Calculated properties

According to r²SCAN, the 24 Zn atoms in amorphous Ga-Zn oxide (Ga:Zn = 2:1) (defect-free, quenched sample 5) (remark: not checked against measurements; a learned potential made the glass) has a mean initial-state Zn 1s binding-energy shift (of the 20 bonded to 4 O, relative to the mean of all) of 0.04 eV and a mean initial-state Zn 1s binding-energy shift (of the 3 bonded to 5 O, relative to the mean of all) of -0.10 eV.